formula  space group  system  functional  remark  result
CdSc2O  R-3m, No. 166  -  r2SCAN  -  ΔH_f -1.70 eV per atom
CdSnSe  Cmme, No. 67  -  PBEsol  -  cell volume per atom 25.1 Å³/atom
BaSrNi2Zn2Si2Ge2  C222, No. 21  SL with (m, n) = (1, 1)  PET-OMat-S (machine-learned potential)  -  cell volume per atom 19.2 Å³/atom
silicon phosphide  -  two-dimensional crystal, 180°-twisted bilayer, P-on-Si stacking  vdW-DF3-opt2  -  ionization potential 5.66 eV
WMoP2Br2  P3m1, No. 156  -  rev-vdW-DF2  -  cell volume per atom 19.0 Å³/atom
AgAuO2  P2/m, No. 10  SL with (m, n) = (1, 1)  TASK  -  median energy of optical transitions 1.986 eV
PNBrCl  Cm, No. 8  SL with (m, n) = (1, 1)  r²SCAN+D3(BJ)  -  cell volume per atom 25.0 Å³/atom
Pt2Pd2SiGe  P4mm, No. 99  SL with (m, n) = (1, 1)  r2SCAN  -  near-Fermi-level density of states (DOS, window half-width ≈ 0.4 eV) 0.200 states/eV per atom
Mg2Zn2SSe3  P-421m  2 + 2 superlattice  r2SCAN  -  m_h* (harmonic average over directions) 0.490 m0
SrPt2SnSi  P4/nmm, No. 129  -  WC  doubtful: it includes the strain energy of another functional's geometry  ΔH_f -0.89 eV per atom
K2RuI6  Fm-3m  -  HSE12s  -  calculated band gap 0.39 eV
Ba2Au3Al4As  P-4m2, No. 115  -  PBEsol  -  cell volume per atom 22.1 Å³/atom